sulphur (space group P3121) by PBEsol0 -> calculated band gap 4.29 eV; vs measured: S (orthorhombic, Fddd): band gap = 2.6 eV